Task: estimate the PET-OMat-S (machine-learned potential) result for an AgSbSe3(100) slab in C2/m, no. 12 (t_film = 6.8 Å).
Answer: γ_surf 0.12 J m-2

Q: What does mBEEF give for a CeOsSi3(100) slab in I4mm, no. 107 (t_film = 12.5 Å)?
A: The density of electronic states g(E) within roughly 0.2 eV on either side of the Fermi level is 0.852 states/eV per atom.

Task: estimate the optPBE-vdW result for a nanosheet of SiSb2Te4 in R-3m, no. 166 (1L).
Answer: ionisation energy 5.00 eV

Task: estimate the PET-MAD-S 1.6 (machine-learned potential) result for neutral antisite Sc on the Zn sublattice in Sc3Zn2Ga in P4/mmm, no. 123 (relative to the pure elements, supercell of 24 atoms).
Answer: defect formation energy 1.51 eV

Task: estimate the rVV10 result for Bi3SbP4S4 in P1, no. 1.
Answer: CBM effective mass 0.20 m_0

Q: What does r²SCAN+D3(BJ) give for CuV2F12 in P-1?
A: The atomic volume is 12.3 Å³/atom.

Task: estimate the r²SCAN result for Ta6W5Mo in Immm.
Answer: bulk modulus B 255 GPa

Task: estimate the LDA result for the (110) surface of Ti3Nb2Ru5 in P4/mmm (8.7 Å film) (remark: doubtful: it includes the strain energy of another functional's geometry).
Answer: γ_surf 2.85 J m-2